Simulation summary

Compound  Space group  Case  Theory  Remark  Average electron effective mass [m₀]  observed
GeSi₇C₈  Pm, #6  in the unit cell of SnSi₇C₈  PBEsol  -  0.32  -
TiO₂  Pnma, #62  +1.5% isotropic strain within the (001) plane  GFN1-xTB (tight binding)  doubtful: it relaxed to a cell whose proportions differ from the given one's by over 8%  2.20  unstrained TiO2 (anatase, I41/amd): electron mass = 1 m_e (approximate)
SrCa2F6  I4/mmm  -2% biaxial strain in the (001) plane  LDA  -  0.60  -
Ga₃AlSb₂As₂  P-4m2, #115  -  PBEsol  -  0.03  -
HfTi3O8  Immm  -  GFN1-xTB (tight binding)  doubtful  1.97  -
cubic Sc₂O₃  Ia-3, #206  -  r2SCAN  -  1.13  -
W₂Mo₂S₇Se  Pm, #6  -1.5% isotropic strain within the (001) plane  LDA  doubtful  0.56  -
YSc₂AlN₄  I-4m2, #119  -  PBEsol  -  0.20  -
SrCaTi₂O₆  I4mm, #107  -  PBEsol  -  0.60  -
hexagonal Li₃Sb  P6₃/mmc, #194  -  GLLB-SC  -  0.31  -
In4GaP5  Cm  -3% biaxial strain in the (010) plane  LDA  -  0.08  -
α-Hg2MoO4  C2/c  +2.4% uniaxial strain along [001], other dimensions held  r2SCAN+rVV10  -  0.58  -
SiWO5  I4mm  -  PBE  doubtful  1.04  -
calcite-type GaBO3  R-3c  +2% biaxial strain in the (10-10) plane  mBJ  -  0.55  -
MnO  R-3m, #166  -  SCAN  -  0.33  -
CdZn₃Se₂Te₂  Pm, #6  +1.2% isotropic strain within the (001) plane  r2SCAN  -  0.11  -
MgGeSn₄O₆  P4mm, #99  -  r2SCAN+rVV10  -  0.37  -
Ag₂O₃  Fdd2, #43  -1% uniaxial strain parallel to [001]  PBE  -  0.88  -
ScInN₂  C2/m, #12  -1.5% isotropic strain within the (001) plane  r2SCAN  -  0.46  -
In5P2As3  Imm2  -  r2SCAN  -  0.03  -
Ag₅Cl₃I₂  Immm, #71  -  GFN1-xTB (tight binding)  -  0.53  -
NaCaIn₃P₄  P-43m, #215  -  PBE+D4  -  0.07  -
Sn₂SbVO₆  Amm2, #38  in the unit cell of Sn₂SbNbO₆  LDA+U  -  0.48  -
BaCaF2Cl2  R-3m  at 4 GPa  LDA  -  0.83  -
NbSe₂Br₂  C2/m, #12  +2.4% isotropic strain within the (001) plane  LDA  -  0.52  -
Sc₂InAlGaN₅  Cm, #8  -  PBE  -  0.56  -
GaSBr  Pmmn  -  r2SCAN  doubtful  0.65  -
Cs₃As  Fm-3m, #225  -  PBE  -  0.15  -
Mg₂CdZnO₄  Pm, #6  -  PBEsol  -  0.22  -
CsBaI₃  Pnma, #62  -2.25% uniaxial strain parallel to [001]  PBEsol  -  0.89  -
CsKHCl  P4mm, #99  uniaxial [001] strain of +2.4%, laterally clamped  PBEsol  -  0.87  -
MgFBr  P6₃/mmc, #194  +1.2% uniaxial strain parallel to [1-100]  optB88-vdW  doubtful: the cell may not be fully relaxed  0.38  -